First-principles data

monoclinic MoV3O8 (C2/m) / vdW-DF-C09 (remark: doubtful: it includes the strain energy of another functional's geometry) / enthalpy of formation: -2.63 eV/atom
Co3GeSi2 (Cmmm) / PET-OMat-S (machine-learned potential) / enthalpy of formation: -0.26 eV/atom